First-principles data

Q: What does DFT (r2SCAN) give for CdSe (space group F-43m, No. 216) (in tension along [111], other stresses relaxed)?
A: The true tensile stress σ at ε = 1% is 0.60 GPa, the true tensile stress σ at ε = 2.5% is 1.52 GPa, the true tensile stress σ at ε = 5% is 3.10 GPa, the true tensile stress σ at ε = 7.5% is 4.71 GPa, the true tensile stress σ at ε = 10% is 6.24 GPa and the true tensile stress σ at ε = 12.5% is 7.58 GPa.